Calculated properties

| crystal | symmetry | observed | method | remark | calculated band gap [eV] |
|---|---|---|---|---|---|
| Br12Mg5Sn | C2/m | - | r²SCAN+rVV10 | - | 3.35 |
| Ca2AlTaO6 | P4mm | - | HSE06 | - | 4.32 |
| Ca6Ga2O | P21/c | - | HSE06 | - | 0.00 |
| NdO4Pa | R-3m | - | HSE06 | 4f levels left out | 5.00 |
| ZrBrCl2 | Amm2 | - | HSE06 | - | 0.96 |
| As2BaLaSe6 | P21/c | - | HSE06 | - | 1.74 |
| AuF (gold monofluoride) | P21/m | - | HSE06 | - | 0.12 |
| AgCl4Cs | C2/c | - | HSE06 | - | 2.13 |
| La2O7Pd2 | Fd-3m | - | HSE06 | - | 2.04 |
| EuPdSn | Pnma | - | HSE06 | - | 0.00 |
| InS2BrO8 | C2/m | - | HSE06 | - | 3.96 |
| SnSe2 (stannic selenide) | I-42d | SnSe2 (phase not stated): band gap 1.0 eV (indirect, bulk) | HSE06 | - | 2.00 |